r²SCAN predicts that a (1 0 0)-oriented surface of MoRuAl₄ (space group Cmmm) (9.0 Å thick film) has a density of states within about 0.2 eV of the Fermi level of 0.819 states/eV per atom.

HSE06 predicts that W substituting for Am in RbAmCO5 (space group P63/mmc) (1 in 6) has a net spin moment of the cell of 21 μB and a largest spin moment on one atom of 3.783 μB.

LDA gives Ru_As (6-fold site) in As₂Se₃ (space group C2/m) (substituted fraction x = 1/12) (remark: doubtful) a net spin moment of the cell of 0.437 μB and a largest spin moment on one atom of 0.199 μB.

r²SCAN gives CsMnCl3 (space group Pm-3m) a largest spin moment on one atom of 4.536 μB.

HISS+SOC predicts that a thin (110)-oriented layer of InGaAs₂ (≈8 Å thick, As → Sb substitution at the outermost As sites) has a computed band gap of 1.25 eV.

HSE06 predicts that a (11-20) film of Au2InSn (about 8 Å thick (on the ordered crystal's own axes)) has a density of states within about 0.2 eV of the Fermi level of 0.311 states/eV per atom.

HSE06 predicts that In₂TaNbO₈ (space group C2) has a computed band gap of 4.78 eV.

optB88-vdW predicts that a (1 0 1)-oriented surface of V₄W₃ (space group I4/mmm) (9.1 Å thick film) (remark: doubtful: it includes the strain energy of another functional's geometry) has a surface energy of 3.49 J/m2.

PET-OMat-S (machine-learned potential) gives V_Ta× (site 1 of 3) in Ta₆NbWC₈ (space group Immm) (32-atom cell, chemical potentials of the pure elements) a formation energy of 3.44 eV.

PBEsol predicts that Ni₃Pt (space group P6₃/mmc) has a formation energy of -0.04 eV/atom.

HSE06 predicts that a (001) film of LaPdIn2 (about 11 Å thick, with Sn for the outermost In) has a computed band gap of 0.00 eV.

PBEsol predicts that LiCu₂AgZrSe₄ (space group P-42m) has a formation energy of -0.70 eV/atom.

PET-OMAD-S (machine-learned potential) gives Cu₂Au₃Sn (space group P1) an elastic Debye temperature of 150.8 K.

PBEsol predicts that N_O (site 4 of 4) in RbSO₄F (space group P-1) (substituted fraction x = 1/16) has a net spin moment of the cell of 1 μB and a largest spin moment on one atom of 0.456 μB.

vdW-DF3-opt2 predicts that a (10-10)-oriented surface of Hf₃Ti₃Ge₂Si (space group P-62m) (6.0 Å thick film) (remark: doubtful: it includes the strain energy of another functional's geometry) has a surface energy of 2.45 J/m2.

BLYP+U gives V_O× (site 3 of 4) in Mg₇NiO₈ (space group P4/mmm) (supercell of 32 atoms) a computed gap between filled and empty levels of 0.119 eV.

rev-vdW-DF2 predicts that the (110) surface of Sr2MgZn (space group P4/mmm) (5.5 Å film) (remark: doubtful: it includes the strain energy of another functional's geometry) has a surface energy of 0.54 J/m2.

HSE06 predicts that a (0 0 1)-oriented surface of FePTe (space group P2₁/c) (5.5 Å thick film) has a work function of 4.53 eV.

TM gives La substituting for Y (next to 2 As and 4 Se) in Y4AsSe3 (space group I4/mmm) (1 in 16) a density of states within about 0.4 eV of the Fermi level of 0.428 states/eV per atom.

r²SCAN predicts that a neutral Se vacancy (site 1 of 3) in a sheet of HfZrSSe3 (48-atom cell) (remark: doubtful: the moment doesn't fit the electron count, so bands are partly filled on this k-mesh) has a computed widest gap near the Fermi level of 1.214 eV and a computed gap between filled and empty levels of 0.000 eV.

PET-OMAD-S (machine-learned potential) predicts that AgNbS₃ (space group Cmcm) has a formation energy of -0.74 eV/atom.

LDA gives Tl2SnF2Br4 (space group C2/m) a mean electron effective mass of 0.65 m_e.

PBEsol predicts that AlO (space group I4/mmm) has an elastic constant C11 of 176.8 GPa, an elastic constant C12 of 212.9 GPa, an elastic constant C13 of 62.59 GPa, an elastic constant C33 of 205.6 GPa and an elastic constant C44 of 45.09 GPa.

HSE06 gives RhPtAg (space group P2/m) a computed band gap of 0.00 eV.

PET-MAD-S 1.6 (machine-learned potential) predicts that a (1 0 0)-oriented surface of BaAuSn₃ (space group I4mm) (7.5 Å thick film) has a surface energy of 0.52 J/m2.

rVV10 gives Cu3Al2InSe6 (space group C2) a shear modulus (Hill average) of 15.00 GPa, a Young's modulus (Hill average) of 38.73 GPa, a highest zone-centre vibration of the computed cell of 346.4 cm⁻¹, an energy of mixing from CuAlSe2 and CuInSe2 in the P-4m2 structure of -9.248 meV/atom and a Poisson's ratio (Hill average) of 0.291.

r²SCAN predicts that V_Zn× in Sc₂Zn₂O₅ (space group P-3m1) (supercell of 36 atoms) has a mean outward shift of the defect site's first shell of neighbours of 0.144 Å and a largest shift of a host atom of 0.163 Å.

PBEsol predicts that a (1 0 0)-oriented surface of RhCu₂In (space group I-4m2) (3.9 Å thick film) has a work function of 4.42 eV.

r²SCAN predicts that As_Te in Ag₂ZnSnS₃Te (space group P1) (substituted fraction x = 1/4) has a lattice constant a of 5.618 Å, a lattice constant b of 5.617 Å, a lattice constant c of 7.322 Å, a mean distance from the doped site to its 4 nearest neighbours of 2.559 Å and a change in volume per atom of -1.539 %.

LDA gives the (001) surface of YNi2Zn (space group Pmma) (13.0 Å film) a density of states within about 0.2 eV of the Fermi level of 0.629 states/eV per atom.

PET-OMAD-S (machine-learned potential) predicts that Ir7SbSi10 (space group P1) (far pair) (remark: doubtful: the cells may differ in a second way, such as a distortion that only some of them made, so their differences needn't come from the stated change) has an interaction energy of the pair (negative for attraction) of 0.540 eV.

HISS predicts that Ba₂MgS₂I₂ (space group I4/mmm) has a computed smallest direct gap of 4.083 eV.